Relaxed structures from a DFT study of the Cd vacancy at the Te core of the 30° Shockley partial in CdTe (F-43m)

They can include metastable forms and reference structures, such as a clean host or a free molecule. Learned potentials proposed many of the starting structures, and made any amorphous part.

The defect in the dipole's cell (Cd287Te288), relaxed in r2SCAN:
575
Lattice="24.8616 -22.7179 1.0841 23.4425 22.7179 -1.3517 0 0 18.5481" pbc="T T T"
Cd 33.18 11.864 -0.656
Cd 17.099 11.748 -0.566
Te 17.132 14.614 -0.558
Te 27.88 7.078 -0.464
Cd 22.433 7.939 -0.465
Cd 30.532 8.052 -0.533
Te 22.465 10.8 -0.498
Te 30.521 10.881 -0.548
Cd 25.135 11.77 -0.492
Te 25.175 14.617 -0.462
Cd 19.825 15.541 -0.476
Cd 27.849 15.595 -0.498
Cd 27.936 4.244 -0.371
Te 19.89 18.396 -0.389
Te 27.91 18.433 -0.41
Cd 22.586 19.36 -0.369
Cd 25.497 0.45 -0.158
Te 30.88 -0.512 -0.141
Cd 33.487 0.513 -0.138
Te 20.358 -4.265 0.14
Cd 31.104 -3.351 0.1
Cd 23.002 -3.304 0.059
Te 36.629 -4.21 0.196
Cd 36.607 -7.097 0.311
Te 17.781 -8.05 0.353
Cd 12.43 -7.106 0.643
Cd 39.339 -3.392 0.605
Cd 15.098 -3.284 0.706
Te 9.745 -8.034 0.756
Te 12.437 -4.29 0.777
Cd 7.145 -3.296 0.875
Te 39.601 -0.512 0.914
Te 47.599 -0.512 0.854
Cd 44.952 0.457 0.92
Te 7.274 -0.457 0.975
Cd 4.62 0.493 1.069
Cd 12.518 0.47 1.167
Te 4.867 3.324 1.316
Cd 7.577 4.261 1.322
Cd 39.954 4.369 1.325
Te 12.979 3.281 1.439
Te 7.651 7.109 1.42
Te 39.93 7.171 1.414
Cd 10.361 8.003 1.522
Te 15.112 -0.548 1.637
Cd 37.239 0.753 1.563
Te 37.253 3.508 1.634
Cd 15.798 4.042 1.613
Cd 34.53 8.114 1.631
Cd 13.076 11.783 1.624
Te 15.733 6.944 1.694
Te 34.526 10.924 1.654
Te 31.893 7.106 1.783
Cd 18.41 7.91 1.778
Cd 26.498 7.999 1.85
Te 18.434 10.783 1.753
Te 26.492 10.84 1.824
Cd 21.112 11.736 1.814
Cd 29.159 11.806 1.775
Te 21.155 14.593 1.841
Te 29.171 14.639 1.816
Te 21.221 3.228 1.862
Cd 23.862 4.194 1.934
Cd 31.926 4.284 1.862
Te 23.835 7.043 1.855
Cd 23.835 15.558 1.858
Te 23.901 18.404 1.945
Cd 26.584 19.389 1.915
Te 18.876 -0.543 2.038
Te 29.303 3.285 1.953
Te 26.875 -0.499 2.174
Te 34.874 -0.506 2.193
Cd 21.476 0.376 2.174
Cd 29.515 0.459 2.161
Cd 24.402 -18.454 2.442
Te 24.388 -4.266 2.381
Te 32.501 -4.266 2.434
Cd 27.049 -3.329 2.368
Te 21.717 -19.432 2.518
Te 24.474 -15.619 2.533
Cd 27.16 -14.663 2.493
Te 27.18 -11.823 2.525
Cd 29.866 -10.887 2.529
Te 29.856 -8.039 2.491
Cd 24.461 -7.092 2.491
Cd 32.541 -7.127 2.539
Cd 35.19 -3.375 2.479
Cd 19.163 -3.244 2.541
Cd 19.179 -14.628 2.629
Te 35.243 -11.85 2.602
Cd 21.829 -10.87 2.579
Te 37.951 -8.057 2.645
Te 21.793 -8.047 2.558
Te 19.149 -11.813 2.677
Cd 16.472 -7.266 2.737
Cd 40.651 -7.169 2.843
Te 16.57 -4.471 2.78
Cd 13.769 -10.885 2.868
Te 13.762 -8.075 2.943
Te 40.706 -4.298 2.922
Cd 43.422 -3.38 3.015
Cd 8.399 -7.11 3.085
Cd 11.1 -3.344 3.101
Te 8.42 -4.287 3.185
Te 43.602 -0.529 3.229
Cd 40.99 0.504 3.24
Te 11.041 -0.519 3.334
Te 3.284 -0.485 3.386
Cd 0.631 0.467 3.448
Cd 8.446 0.534 3.369
Te 41.185 3.308 3.629
Te 8.899 3.332 3.654
Cd 38.588 8.098 3.75
Cd 11.662 4.181 3.777
Te 11.687 7.042 3.851
Te 35.899 7.201 3.94
Te 14.408 10.798 3.948
Cd 35.854 4.406 3.968
Cd 14.404 7.915 3.998
Cd 33.174 11.848 3.984
Te 17.178 3.164 4.055
Te 19.791 7.009 4.116
Cd 30.528 8.044 4.104
Te 22.466 10.812 4.138
Te 30.513 10.871 4.088
Cd 17.093 11.732 4.065
Cd 25.139 11.771 4.145
Te 17.128 14.6 4.077
Cd 27.839 15.586 4.142
Te 33.283 3.314 4.188
Cd 19.843 4.146 4.158
Te 27.875 7.074 4.169
Cd 22.462 7.96 4.167
Te 25.166 14.615 4.176
Cd 19.819 15.533 4.159
Te 19.886 18.389 4.247
Te 27.885 18.421 4.228
Te 25.285 3.284 4.264
Cd 27.933 4.241 4.259
Cd 22.58 19.357 4.27
Te 15.053 -0.716 4.431
Cd 17.791 0.365 4.421
Te 22.901 -0.506 4.503
Te 30.877 -0.511 4.497
Cd 25.534 0.461 4.49
Cd 33.486 0.51 4.5
Cd 28.401 -18.447 4.726
Te 28.427 -4.267 4.699
Cd 23.078 -3.323 4.725
Cd 31.101 -3.349 4.736
Te 25.709 -19.416 4.757
Cd 20.43 -18.445 4.845
Te 28.487 -15.606 4.81
Cd 31.185 -14.673 4.83
Cd 25.834 -10.879 4.842
Te 25.811 -8.042 4.814
Cd 28.487 -7.109 4.802
Te 20.44 -4.312 4.84
Te 36.627 -4.215 4.834
Te 20.471 -15.618 4.943
Cd 23.153 -14.659 4.857
Te 23.155 -11.827 4.899
Te 31.213 -11.821 4.851
Cd 33.911 -10.912 4.924
Te 33.917 -8.044 4.867
Cd 20.466 -7.128 4.899
Cd 36.603 -7.102 4.948
Cd 17.825 -10.93 5.036
Cd 15.133 -3.542 5.011
Te 17.814 -8.122 5.07
Te 15.126 -11.81 5.175
Cd 39.338 -3.395 5.243
Cd 12.421 -7.129 5.278
Te 9.737 -8.053 5.39
Te 12.428 -4.318 5.381
Cd 7.12 -3.319 5.519
Te 47.596 -0.513 5.495
Te 39.602 -0.514 5.555
Cd 12.478 0.364 5.627
Cd 44.95 0.459 5.558
Te 7.183 -0.485 5.672
Cd 4.557 0.501 5.744
Te 4.865 3.327 5.958
Cd 7.586 4.255 5.995
Cd 39.953 4.365 5.966
Te 13.059 3.16 6.057
Te 7.653 7.103 6.068
Te 39.93 7.166 6.057
Cd 37.239 0.748 6.205
Cd 10.379 7.957 6.198
Te 37.252 3.504 6.275
Te 15.74 6.934 6.329
Cd 34.533 8.12 6.268
Te 34.535 10.931 6.292
Cd 13.073 11.773 6.253
Cd 15.811 4.037 6.361
Te 31.896 7.11 6.42
Cd 18.414 7.914 6.426
Te 18.433 10.784 6.39
Cd 29.167 11.815 6.413
Te 21.254 3.272 6.526
Cd 31.926 4.288 6.499
Te 23.849 7.057 6.493
Cd 26.514 8.009 6.488
Te 26.5 10.848 6.461
Cd 21.112 11.738 6.454
Te 21.152 14.594 6.479
Te 29.183 14.647 6.45
Cd 23.833 15.556 6.499
Te 29.302 3.289 6.587
Cd 23.916 4.213 6.577
Te 23.896 18.402 6.584
Cd 26.58 19.38 6.56
Te 26.886 -0.497 6.826
Te 34.871 -0.505 6.832
Cd 21.541 0.448 6.796
Cd 29.526 0.466 6.805
Te 18.902 -0.512 6.885
Cd 27.074 -3.328 7.02
Cd 24.395 -18.451 7.081
Cd 27.153 -14.66 7.131
Te 29.851 -8.036 7.127
Cd 24.471 -7.103 7.141
Te 24.415 -4.273 7.056
Te 32.498 -4.263 7.07
Cd 35.188 -3.375 7.114
Cd 19.056 -3.33 7.112
Te 21.711 -19.429 7.159
Te 24.467 -15.616 7.173
Te 35.248 -11.886 7.245
Te 27.173 -11.82 7.163
Cd 21.836 -10.875 7.234
Cd 29.858 -10.884 7.162
Te 21.803 -8.052 7.231
Cd 32.536 -7.123 7.17
Cd 19.184 -14.648 7.284
Te 37.95 -8.067 7.278
Te 19.163 -11.835 7.357
Cd 16.454 -7.14 7.367
Te 16.426 -4.336 7.379
Cd 13.777 -10.864 7.504
Cd 40.65 -7.174 7.476
Te 13.769 -8.053 7.583
Te 40.707 -4.303 7.558
Cd 8.411 -7.092 7.72
Cd 43.422 -3.382 7.653
Cd 11.113 -3.225 7.69
Te 8.454 -4.272 7.809
Te 43.605 -0.531 7.869
Cd 8.686 0.421 7.917
Cd 40.995 0.505 7.881
Te 11.301 -0.471 8.011
Te 3.255 -0.494 8.057
Cd 0.609 0.468 8.1
Te 8.943 3.274 8.282
Te 41.186 3.31 8.271
Cd 11.727 4.002 8.428
Cd 38.59 8.113 8.387
Te 11.717 6.924 8.49
Cd 35.853 4.414 8.606
Te 35.902 7.21 8.578
Cd 14.391 7.914 8.628
Te 14.405 10.796 8.578
Cd 33.181 11.864 8.619
Te 17.206 3.217 8.75
Cd 30.536 8.052 8.743
Te 30.522 10.88 8.725
Cd 17.091 11.735 8.701
Te 17.128 14.603 8.713
Te 33.283 3.319 8.826
Cd 19.87 4.179 8.837
Te 19.81 7.036 8.758
Te 27.882 7.08 8.809
Cd 22.484 7.979 8.808
Te 22.479 10.829 8.775
Cd 25.153 11.785 8.782
Te 25.18 14.628 8.812
Cd 19.82 15.537 8.798
Cd 27.856 15.599 8.776
Te 14.91 -0.601 8.889
Te 25.296 3.289 8.915
Cd 27.945 4.246 8.901
Te 19.889 18.392 8.886
Te 27.915 18.435 8.862
Cd 22.585 19.356 8.914
Te 22.879 -0.491 9.142
Te 30.878 -0.507 9.142
Cd 25.525 0.462 9.13
Cd 33.487 0.514 9.141
Cd 17.482 0.376 9.211
Te 25.705 -19.416 9.392
Cd 28.397 -18.447 9.362
Te 28.482 -15.605 9.445
Cd 28.49 -7.109 9.445
Te 28.435 -4.266 9.352
Cd 23.037 -3.317 9.357
Cd 31.108 -3.346 9.379
Cd 20.431 -18.443 9.492
Cd 23.154 -14.657 9.503
Cd 31.175 -14.662 9.46
Te 31.212 -11.813 9.481
Cd 25.837 -10.879 9.489
Cd 33.909 -10.899 9.541
Te 25.815 -8.043 9.467
Te 33.918 -8.035 9.495
Cd 20.449 -7.082 9.543
Te 20.379 -4.261 9.462
Te 36.628 -4.213 9.468
Te 20.473 -15.616 9.604
Te 23.158 -11.825 9.554
Cd 36.606 -7.1 9.579
Cd 17.814 -10.869 9.674
Te 17.786 -8.054 9.698
Cd 15.077 -3.256 9.699
Te 15.128 -11.794 9.812
Cd 12.427 -7.072 9.91
Cd 39.338 -3.395 9.877
Te 9.751 -8.037 10.024
Te 12.417 -4.27 9.996
Cd 7.152 -3.292 10.139
Te 39.599 -0.513 10.189
Te 47.6 -0.516 10.153
Cd 44.952 0.451 10.203
Te 7.27 -0.457 10.251
Cd 4.627 0.493 10.358
Te 4.88 3.326 10.582
Cd 7.599 4.258 10.577
Cd 39.957 4.38 10.604
Te 7.656 7.108 10.684
Te 39.932 7.182 10.695
Cd 37.242 0.761 10.84
Te 13.138 3.184 10.806
Cd 10.376 7.981 10.757
Te 37.255 3.516 10.912
Cd 34.535 8.13 10.907
Te 34.537 10.942 10.93
Cd 13.075 11.784 10.881
Cd 15.817 4.156 11.042
Te 15.767 7.025 10.969
Te 18.449 10.822 11.029
Cd 29.177 11.826 11.05
Cd 31.927 4.292 11.138
Te 23.858 7.069 11.135
Te 31.899 7.115 11.06
Cd 18.45 7.96 11.074
Cd 26.523 8.019 11.128
Te 26.51 10.858 11.099
Cd 21.131 11.761 11.093
Te 21.167 14.615 11.116
Te 29.195 14.659 11.087
Cd 23.85 15.571 11.136
Cd 13.614 0.324 11.162
Te 21.264 3.292 11.187
Te 29.303 3.292 11.231
Cd 23.925 4.226 11.227
Te 23.923 18.416 11.222
Cd 26.61 19.395 11.194
Cd 21.522 0.463 11.447
Cd 29.51 0.466 11.444
Te 18.878 -0.474 11.538
Te 26.865 -0.491 11.471
Te 34.879 -0.501 11.469
Cd 24.401 -18.457 11.72
Te 24.384 -4.259 11.689
Te 32.506 -4.261 11.709
Cd 27.05 -3.323 11.656
Te 21.718 -19.438 11.796
Te 24.477 -15.623 11.81
Cd 27.161 -14.664 11.771
Te 27.185 -11.824 11.801
Cd 29.868 -10.885 11.8
Te 29.861 -8.037 11.765
Cd 24.456 -7.089 11.781
Cd 32.544 -7.121 11.806
Cd 35.196 -3.372 11.752
Cd 19.035 -3.287 11.781
Cd 19.175 -14.598 11.925
Te 35.249 -11.867 11.858
Cd 21.823 -10.845 11.872
Te 37.952 -8.057 11.911
Te 21.78 -8.019 11.873
Te 19.142 -11.779 12.004
Cd 16.441 -7.077 12.012
Te 16.387 -4.267 12.001
Cd 13.776 -10.846 12.138
Cd 40.652 -7.17 12.113
Te 13.767 -8.033 12.209
Te 40.707 -4.299 12.195
Cd 8.423 -7.077 12.348
Cd 43.422 -3.382 12.29
Cd 11.139 -3.258 12.336
Te 8.463 -4.253 12.444
Te 43.597 -0.531 12.508
Cd 8.6 0.545 12.549
Cd 40.989 0.507 12.514
Te 11.223 -0.445 12.57
Te 3.32 -0.481 12.689
Cd 0.661 0.463 12.736
Te 41.187 3.312 12.903
Te 8.95 3.355 12.903
Cd 11.718 4.208 13.032
Cd 38.595 8.134 13.025
Te 11.7 7.071 13.102
Cd 35.857 4.425 13.243
Te 35.908 7.222 13.215
Te 14.412 10.842 13.218
Cd 14.404 7.969 13.271
Cd 17.104 11.753 13.346
Cd 33.184 11.874 13.258
Te 17.206 3.262 13.398
Te 19.816 7.058 13.404
Cd 30.536 8.057 13.382
Te 22.487 10.841 13.414
Te 30.525 10.886 13.365
Cd 25.16 11.795 13.42
Te 17.135 14.619 13.352
Cd 19.828 15.544 13.437
Cd 27.868 15.611 13.413
Te 33.288 3.324 13.463
Cd 19.87 4.2 13.505
Cd 27.939 4.248 13.544
Te 27.883 7.083 13.451
Cd 22.489 7.99 13.452
Te 25.192 14.638 13.45
Te 19.895 18.398 13.522
Te 27.938 18.448 13.503
Cd 22.591 19.36 13.544
Te 25.29 3.293 13.565
Te 14.987 -0.473 13.679
Te 22.842 -0.479 13.799
Te 30.882 -0.507 13.771
Cd 25.49 0.464 13.778
Cd 33.489 0.519 13.773
Te 25.72 -19.418 14.028
Cd 28.413 -18.452 13.989
Te 28.433 -4.266 13.977
Cd 23.006 -3.302 13.996
Cd 31.106 -3.345 14.012
Cd 17.659 0.453 13.961
Cd 20.432 -18.444 14.12
Te 28.495 -15.61 14.082
Cd 23.159 -14.657 14.132
Cd 31.191 -14.67 14.092
Te 31.219 -11.819 14.118
Cd 25.843 -10.878 14.119
Te 25.82 -8.043 14.091
Te 33.922 -8.036 14.131
Cd 28.494 -7.107 14.077
Te 20.34 -4.224 14.129
Te 36.63 -4.212 14.106
Te 20.478 -15.618 14.218
Te 23.165 -11.826 14.172
Cd 33.914 -10.902 14.169
Cd 36.609 -7.1 14.217
Cd 20.423 -7.044 14.19
Cd 17.796 -10.784 14.324
Cd 15.05 -3.216 14.316
Te 15.13 -11.77 14.448
Te 17.741 -7.961 14.376
Cd 12.431 -7.088 14.542
Cd 39.34 -3.392 14.515
Te 12.425 -4.272 14.639
Te 9.75 -8.024 14.662
Cd 7.177 -3.279 14.778
Te 39.599 -0.511 14.825
Te 47.603 -0.511 14.77
Cd 44.955 0.457 14.831
Te 7.349 -0.442 14.926
Cd 12.644 0.5 14.931
Cd 4.684 0.486 15.012
Te 4.882 3.324 15.222
Cd 7.591 4.262 15.219
Cd 39.955 4.375 15.237
Te 7.658 7.112 15.331
Te 39.932 7.177 15.325
Te 13.054 3.3 15.369
Cd 10.364 8.02 15.417
Cd 37.238 0.757 15.474
Te 37.254 3.512 15.546
Cd 34.54 8.142 15.542
Cd 13.079 11.794 15.531
Te 15.739 7.016 15.6
Te 34.548 10.955 15.566
Te 31.904 7.12 15.695
Cd 18.425 7.939 15.724
Te 18.444 10.808 15.67
Te 26.507 10.857 15.738
Cd 21.124 11.751 15.733
Cd 29.174 11.829 15.688
Te 29.199 14.664 15.727
Te 21.239 3.274 15.836
Cd 15.847 4.136 15.751
Cd 31.93 4.297 15.774
Te 23.85 7.061 15.776
Cd 26.512 8.017 15.767
Te 21.164 14.606 15.754
Cd 23.846 15.565 15.771
Cd 26.599 19.387 15.825
Te 29.308 3.293 15.867
Cd 23.889 4.214 15.874
Te 23.914 18.41 15.857
Te 26.88 -0.495 16.09
Te 34.874 -0.504 16.103
Cd 21.356 0.408 16.074
Cd 29.519 0.467 16.074
Te 24.39 -4.263 16.304
Te 32.504 -4.264 16.343
Cd 27.05 -3.327 16.283
Te 21.72 -19.432 16.428
Cd 24.406 -18.456 16.351
Te 24.478 -15.621 16.442
Cd 27.163 -14.663 16.402
Te 27.185 -11.823 16.435
Cd 29.87 -10.886 16.434
Te 29.86 -8.038 16.4
Cd 24.463 -7.089 16.404
Cd 32.544 -7.125 16.442
Cd 35.193 -3.374 16.388
Cd 19.012 -3.102 16.416
Te 18.714 -0.338 16.414
Cd 19.18 -14.624 16.541
Te 35.245 -11.836 16.504
Cd 21.837 -10.859 16.493
Te 21.795 -8.039 16.476
Te 19.159 -11.807 16.591
Te 37.954 -8.048 16.554
Cd 16.399 -6.889 16.69
Te 16.312 -4.06 16.743
Cd 13.79 -10.824 16.779
Cd 40.655 -7.163 16.753
Te 40.709 -4.294 16.833
Te 13.777 -8.006 16.853
Cd 43.425 -3.377 16.925
Cd 8.427 -7.069 16.993
Cd 11.177 -3.31 17.002
Te 8.481 -4.24 17.095
Te 43.602 -0.526 17.139
Cd 40.991 0.507 17.149
Te 3.293 -0.487 17.295
Te 11.391 -0.479 17.268
Cd 8.723 0.496 17.254
Cd 0.639 0.47 17.359
Te 8.923 3.327 17.548
Te 41.188 3.311 17.538
Cd 11.654 4.221 17.648
Te 11.694 7.081 17.746
Cd 38.591 8.114 17.657
Te 35.903 7.211 17.849
Cd 35.854 4.415 17.877
Cd 14.413 7.95 17.919
Te 14.41 10.828 17.862
Te 17.085 2.948 17.965
Te 19.774 6.958 18.033
Te 33.285 3.318 18.098
Cd 19.651 4.063 18.092
Te 25.292 3.283 18.193
Te 22.863 -0.49 18.382
Cd 28.41 -18.449 18.627
Te 28.43 -4.269 18.61
Te 25.716 -19.415 18.665
Te 28.49 -15.608 18.719
Cd 31.184 -14.664 18.732
Te 25.816 -8.043 18.723
Cd 28.491 -7.11 18.713
Cd 20.433 -18.445 18.755
Cd 23.159 -14.661 18.766
Te 23.164 -11.83 18.806
Te 31.216 -11.814 18.759
Cd 25.842 -10.878 18.753
Cd 33.91 -10.894 18.822
Te 33.919 -8.03 18.774
Cd 20.448 -7.07 18.794
Te 20.476 -15.618 18.85
Cd 17.81 -10.865 18.906
Te 15.127 -11.793 19.079
